DFT results

[transition-state theory on ωB97M(2)//PBE0-D3(BJ)] gas-phase reaction ZrCp2Cl2 + HF → ZrCp2FCl + HCl (remark: not checked against measurements; the barrier from the reactants' complex may be much higher): log10 of the effective first-order rate constant in s⁻¹ for 100 Pa of coreactant at 200 °C = 0.1, log10 of the effective first-order rate constant in s⁻¹ for 100 Pa of coreactant at 300 °C = 0.5, log10 of the effective first-order rate constant in s⁻¹ for 100 Pa of coreactant at 400 °C = 0.7
[LAK with a full core hole on r2SCAN geometries] amorphous InGaZnO₄ cooled from the melt at 3 K/ps, O atom (neighbours Ga at 1.86 Å (which has 4 O), Zn at 1.98 Å (5 O), Ga at 2.09 Å (6 O), In at 2.39 Å (3 O); 3.49 Å from the defect) at an O vacancy (charge 0; the missing O was bonded to 1 In, 1 Ga and 2 Zn; nearest metals In at 1.5 Å, Ga at 1.8 Å, Zn at 2.2 Å, Zn at 2.7 Å and Ga at 3.5 Å) (remark: such values missed their lab check; a learned potential made the glass; includes a lasting rearrangement of the glass): O K-edge XANES onset shift (same atom, with defect minus without) = 0.15 eV, change in oxygen K-edge X-ray absorption centroid energy from that of the same atom without the defect = -0.13 eV
[r2SCAN molecular dynamics] α-cristobalite SiO2(101) with 4.9 Si-H per nm², recoil ejection of H from the surface, single trajectory, topmost H bonded to 1 surface Si atom and given 4.518 eV of kinetic energy along the outward normal, 1.63 nm² supercell, T = 0 K: force on hydrogen directed back towards the surface at 1.93 fs = 3.43 eV/Å, force on hydrogen directed back towards the surface at 4.42 fs = 2.96 eV/Å, force on hydrogen directed back towards the surface at 8.16 fs = 1.00 eV/Å, force on hydrogen directed back towards the surface at 13.55 fs = 0.42 eV/Å
[r2SCAN+rVV10] bare ruthenium(0001), butanal adsorbed, slab cell with a surface area of 1.01 nm²: nearest-neighbor distance from the molecule's C to surface Ru = 2.16 Å, nearest-neighbor distance from the molecule's O to surface Ru = 2.12 Å, nearest-neighbor distance from the molecule's H to surface Ru = 1.82 Å, Δd_max(C–O)/d_0 upon adsorption = 12 %, adsorbate net charge from Bader analysis = -0.56 e
[r2SCAN on HSE06 geometries] Si, Mg_Si, charge 0, spin 1, about C3v symmetry, nucleus: Mg with 4 Si at 2.49 to 2.61 Å, part of the defect, 2.58 Å from the atom with the most spin (remark: the isotropic part lacks core polarization): A_iso(²⁵Mg) = 0.27 MHz, b(²⁵Mg) = (A∥ − a)/2 = 1.43 MHz
[r2SCAN+rVV10//rev-vdW-DF2] reaction of adsorbed MoF₅ with adsorbed BH₂ to form adsorbed MoF₄ and BH₂F on Mo(110) (remark: this method puts whole depositions too far uphill): surface reaction energy ΔE, each adsorbate in its own cell = -0.20 eV
[HISS] monoclinic HfO₂, Y_Hf, total spin moment of 2 μB in the +1 charge state and 1 μB in the 0 charge state (remark: the same atoms are lower as another defect; the carrier changes its orbital on the way; the host also self-traps holes; from an extrapolated curve; such barriers missed their lab check, and real ones can be far lower): classical hole capture barrier at charge 0 from the configuration coordinate diagram = 0.07 eV, Marcus barrier for hole capture in charge state 0 = 0.06 eV
[PBEsol ΔSCF on r2SCAN+rVV10 geometries] clean (111) surface of copper, surface Cu atom (bonded to H and 9 Cu, and to Ge of the adsorbate; 0.1 Å above the adsorbate-free surface's top heavy atom) beside reacted GeH4 (split into GeH3 (on Cu) and H (on Cu)), 1.14 nm⁻² coverage (remark: its lab check passed, but had no case like this; other products may be lower): Cu 2p3/2 BE (vs. E_F, one-point calibration to experiment) = 932.91 eV, Cu 2p3/2 core-level shift with respect to the substrate line = 0.09 eV
[rev-vdW-DF2//r2SCAN+rVV10] a-Al₂O₃ with a surface OH coverage of 7.2 per nm², reaction [C2H3O2]* + Mo(PhEt)2 → [C2H3O2]Mo(PhEt)* + PhEt (Mo(PhEt)2 = bis(ethylbenzene)molybdenum) at a full inhibitor layer of acetic acid (bound by AcOH + OH* → C2H3O2* + H2O; 5.4 per nm²), less one molecule per cell,, slab cell with a surface area of 1.11 nm² (remark: not checked against measurements; one patch of a glass that a learned potential made; the reference layer relaxed to a lower form; the slab has a lower form): reaction energy including product desorption, relative to the separated reactants = 1.19 eV
[optB88-vdW//r2SCAN+rVV10] β-phase Si₃N₄(0001) covered by 6.0 OH and 6.0 NH per nm², tetrakis(ethylmethylamido)hafnium adsorbed, slab cell with a surface area of 1.50 nm² (remark: not checked against measurements; the slab has a lower form): molecular E_ads, negative for exothermic adsorption = -1.36 eV